DFT results

compound & case & theory & remark & result \\
\hline
low-density amorphous InGaZnO$_{4}$ (5.53 g/cm³) & In atom (neighbours O at 2.01, 2.02, 2.10 and 2.24 Å; nearest metal Zn at 3.09 Å; 2.17 Å from the defect) at an O vacancy (charge +2; the missing O was bonded to 2 In and 1 Ga; nearest metals In at 2.2 Å, Ga at 2.3 Å, In at 2.4 Å, In at 3.3 Å and Ga at 3.6 Å) & LAK ΔSCF on r2SCAN geometries & not checked against measurements; a learned potential made the glass; without the cell's charged background, about 0.2 eV higher per unit of positive charge & indium 3d core-level binding energy minus its mean value in the film without defects 0.83 eV \\
fluorinated monoclinic HfO2(-111), with 18.3 F per nm² & O atom (bonded to C, and to Hf of the surface) of intact adsorbed acetylacetone (enol), coverage 0.76 per nm² & PBEsol ΔSCF on r2SCAN+rVV10 geometries & not checked against measurements; the surface is metastable, as it has a lower form; a bond of the surface opens & O 1s core-electron binding energy (CEBE) shift referenced to O attached to C in an isolated Hacac molecule 2.27 eV \\
a-InGaZnO (In:Ga:Zn = 2:3:1) & Ga atom (bonded to 4 O at 1.82 to 1.91 Å), defect-free, melt-quenched sample 2 & r2SCAN with semicore states & such values missed their lab check; a learned potential made the glass & ⁷¹Ga quadrupolar coupling constant C_Q -20.0 MHz \\
methylated amorphous SiO2 (a model of SiOCH), with 2.8 Si-CH3 and 1.4 OH per nm² & reaction [C4H12NSi]* + Ru(tmm)(CO)3 → [C4H12NSi]Ru(tmm)(CO)2* + CO (Ru(tmm)(CO)3 = tricarbonyl(trimethylenemethane)ruthenium) at a full inhibitor layer of bis(dimethylamino)dimethylsilane (bound by SiMe2(NMe2)2 + H* → SiC4H12N* + C2H7N; 0.7 per nm²), 1.45 nm² cell & rev-vdW-DF2//r2SCAN+rVV10 & not checked against measurements; an unconfirmed saddle; one patch of a glass that a learned potential made; the slab may have a lower form & E$_{TS}$ − E(separated reactants) 1.43 eV; surface reaction barrier starting from the adsorbed state 1.96 eV \\
AlN & Be$_\text{Al}$-Vac$_\text{Al}$, overall spin moment 1 μB when the defect charge is +1, 0 μB when it is 0, metastable arrangement when it is 0 & HSE06 & the same atoms are lower as another defect; such values missed their lab check & full width at half maximum of the emission band at 0 K for electron capture at charge +1 0.58 eV; emission FWHM at 0 K for hole capture in charge state 0 0.45 eV \\
reaction Ti(CH3C(CH3)O)* → Ti* + CH3C(CH3)O* on Si-terminated C54-TiSi2(111) & - & optB88-vdW//rev-vdW-DF2 & the same calculation in rev-vdW-DF2 missed its lab check; the barrier may be too low, as DFT didn't follow the whole path & intrinsic activation energy of the surface step, from the adsorbed reactant 1.50 eV \\
amorphous Al$_{2}$O$_{3}$ with 7.2 OH per 100 Å² of surface & reaction O-[C5H15N2Si]* + MoO2Cl2 → O-MoOCl2(O[C5H15N2Si])* at a full inhibitor layer of tris(dimethylamino)(methyl)silane (bound by SiMe(NMe2)3 + H* → SiC5H15N2* + C2H7N; 1.8 per nm²), surface cell area 1.11 nm², p = 10 Pa & transition-state theory on optB88-vdW//r2SCAN+rVV10 & not checked against measurements; one patch of a glass that a learned potential made; other bonds change too; the slab has a lower form; with estimated vibrations & log10(k/s⁻¹) from the adsorbed state at 400 °C 3.4 \\
a-InGaZnO (In:Ga:Zn = 10:1:1) & Zn atom (bonded to 4 O; 3.22 Å from the defect) at an O vacancy (charge 0; the missing O was bonded to 3 In; nearest metals In at 2.0 Å, In at 2.1 Å, In at 2.3 Å, In at 2.9 Å and Zn at 3.2 Å) & LAK on r2SCAN geometries & such values missed their lab check; a learned potential made the glass; it may ionize in a larger cell; the sign means little, as η is near 1 & QCC C_Q for Zn-67 16.7 MHz \\
clean Ru(0001) & reaction [C3H9OSi]* + Hf(NMe2)4 → NMe2* + [C3H9OSi]Hf(NMe2)3* (Hf(NMe2)4 = tetrakis(dimethylamido)hafnium) at a full inhibitor layer of methoxytrimethylsilane (bound by SiMe3(OMe) → SiC4H11O* + ½ H2; 2.5 per nm²), less one molecule per cell,, surface cell area 1.57 nm² & optB88-vdW//r2SCAN+rVV10 & not checked against measurements & energy of the adsorbed products relative to the separated reactants -0.73 eV \\
surface reaction Ta(NH$_{3}$)Br$_{2}$(a) → Ta(NH$_{2}$)Br$_{2}$(a) + H(a) on the N termination of ε-TaN(10$\bar{1}$1) & - & harmonic transition-state theory on rev-vdW-DF2 & this method missed its lab check on barriers & decadic logarithm of the forward rate coefficient in s⁻¹ at 200 °C 3.5; decadic logarithm of the forward rate coefficient in s⁻¹ at 300 °C 4.9; decadic logarithm of the forward rate coefficient in s⁻¹ at 400 °C 5.9; log10 of the backward rate constant in site⁻¹ s⁻¹ at 300 °C and unit coverages -6.1 \\
hexagonal wurtzite Al$_{0.67}$Sc$_{0.33}$N with 4.17% anion-site As doping & cell and ions relaxed to zero stress, one Al$_{32}$Sc$_{16}$N$_{46}$As$_{2}$ SQS cell, single ferroelectric domain & GGA-PBEsol & not checked against measurements & second-order elastic constant C11 281 GPa; second-order elastic constant C12 142 GPa; second-order elastic constant C13 116 GPa; second-order elastic constant C33 219 GPa; second-order elastic constant C44 85 GPa \\
Sr-doped polar orthorhombic ZrO$_{2}$ (Pca2₁) with Sr on 3.12% of cation sites and charge-compensating vacancies on 1.56% of O sites & (001) film, +1% biaxial strain, Zr$_{31}$SrO$_{63}$ SQS cell, homogeneous polarization switching via the tetragonal phase & HSE06 on r2SCAN+rVV10 geometries & the tetragonal structure is distorted & calculated band-gap energy (at the transition state) 5.4 eV \\
D513 Cu2Al3(11-20) with one adsorbed Cl atom per cell & surface cell area 142 Å² & PBEsol + Boltzmann transport & the same calculation in r2SCAN missed its lab check on pure metals; a wider cell would probably scatter more & surface diffuseness 1 − p (0 = fully specular) 0.384; resistivity increase due to surface scattering times film thickness, per surface, for thick films, averaged over the direction of current flow 10.35 μΩ cm nm; Δρ·d per surface, thick-film limit, I ∥ [0001] 13.72 μΩ cm nm; Δρ·d per surface, thick-film limit, I ∥ [1$\bar{1}$00] 6.93 μΩ cm nm; defect cross-section for diffuse scattering 15.3 Å²; defect-induced increase in the resistivity-thickness product, scaled to a defect density of 1 nm⁻² 4.13 μΩ cm nm \\
CH$_{2}$CHCHCH$_{2}$* → CH$_{2}$CHCCH$_{2}$* + H* on Ir(111) & - & r2SCAN+rVV10//rev-vdW-DF2 & not checked against measurements & energy of reaction with all species adsorbed separately -0.42 eV \\
vitreous TiO$_{2}$ & reaction Ti-O + H2 → Ti-H + H-O of one molecule with one Ti-O bond, single representative site, r(Ti–O) = 2.22 Å, 6 O on the attacked Ti, 4 Ti on the leaving O, angles to the bond 101°/109°/141° & PBE0-D3(BJ) on r2SCAN+rVV10 geometries & barely checked against measurements; a learned potential made the glass; other bonds change too; probably about 0.2 eV too low, to judge by coupled cluster on molecules; the search is unsure in glasses with a metal; reducing the cations instead may be far more favourable; includes a lasting rearrangement of the glass & reaction barrier measured from the free molecule and the empty glass 2.00 eV \\
clean Co(0001) & isopropoxodimethylaluminium adsorbed, surface cell area 0.84 nm² & rev-vdW-DF2//r2SCAN+rVV10 & this method missed its lab check on desorption & ΔE$_{ads}$ for the molecularly adsorbed state (negative = stable) -1.55 eV \\
gaseous V(NCO)4 & - & PBE0-D3(BJ) & - & V-N internuclear separation (center-ligand) 1.822 angstrom; IAO atomic charge at the V centre 1.47 e; Bader charge of the central V atom 2.16 e \\
amorphous Ta$_{2}$O$_{5}$ with 4.7 OH per 100 Å² of surface & reaction AcOH → OAc* + H* (by O-H scission; AcOH = acetic acid), surface cell area 1.27 nm², p = 10 Pa & transition-state theory on r2SCAN+rVV10 & this method missed its lab check on sticking probabilities; one patch of a glass that a learned potential made; the slab has a lower form; with estimated vibrations & log10(ν / s⁻¹) of the reaction out of the adsorbed state at 250 °C 12.4; log10(k/s⁻¹) from the adsorbed state at 250 °C 9.2 \\
hydroxylated monoclinic ZrO2(-111), with 4.5 bridging OH per nm² & surface Zr atom (bonded to 6 O, and to Cl of the adsorbate; 1.5 Å below the adsorbate-free surface's top heavy atom) beside intact adsorbed MoO2Cl2, coverage 0.75 per nm² & HSE06 ΔSCF on r2SCAN+rVV10 geometries & its lab check passed, but had no case like this; a bond of the surface opens; less sure for a transition metal in a compound & Zr 3d5/2 BE shift from the substrate signal 0.13 eV \\
nitrogen incorporated in place of oxygen in an amorphous In-Ga-O network (In-to-Ga ratio of 2 to 1) & O site, original bond lengths 1.83 Å (Ga), 2.03 Å (In), 2.11 Å (In), Fermi energy at the CBM, relative to ½N$_{2}$ and ½O$_{2}$ & DD-PBE0 & a learned potential made the glass; not checked against measurements, and a related check on crystals missed; one site in one model & formation energy of the defect in the +1 charge state 5.63 eV; formation energy of the defect in the -1 charge state 4.04 eV \\
amorphous In-Ga-Zn oxide (In:Ga:Zn = 4:1:1) & O atom (bonded to 2 In and 1 Ga; 2.99 Å from the defect) at interstitial H (charge -1; as H on metal; nearest metals In at 1.8 Å, In at 2.0 Å, In at 2.9 Å, In at 3.0 Å and Ga at 3.0 Å) & LAK on r2SCAN geometries & such values missed their lab check; a learned potential made the glass; usually not the lowest form at this charge & ¹⁷O quadrupole coupling constant (C_Q) 5.02 MHz \\
layered hexagonal (held flat) AlN with Sc on 33.3% of the cation sites & clamped to the wurtzite phase's (0001) plane at -1% biaxial strain, one quasi-random Al32Sc16N48 cell & HSE06 on r2SCAN+rVV10 geometries & this method missed its lab check & calculated band-gap energy (counting any defect levels) 2.5 eV \\
Hf_S in free-standing monolayer 1T-HfS$_{2}$ & - & dielectric-dependent range-separated hybrid r2SCAN & a charge is only barely stable; such values missed their lab check & (−1/−2) charge transition level above the VBM 3.03 eV; (−1/−2) charge transition level below the CBM 0.02 eV; (-1/-2) charge transition level relative to the vacuum level -4.46 eV \\
gas-phase dissociation AlH(iPr)⁻ → AlH + iPr⁻ & - & ωB97M-V//ωB97X-D3(BJ) & not checked against measurements & dissociation energy D_0 2.76 eV \\